First-principles data

Task: estimate the PBEsol on r2SCAN+rVV10 geometries result for a slab model of the tetragonal HfO$_2$ (101) surface (P42/nmc, free-standing, 6 cation layers) (indexed on a 3.6 × 3.6 × 5.2 Å cell, bare, doped with 2 Nd for Hf and 1 O vacancy per 45 Å² cell, dopants in the middle layers) (remark: not checked against measurements; includes the doped film's leaving its phase).
Answer: solution energy (taking up hexagonal Nd2O3 and giving off monoclinic HfO2) -0.638 eV per Nd and absolute difference in vacuum-level step between the doped and undoped films 0.41 eV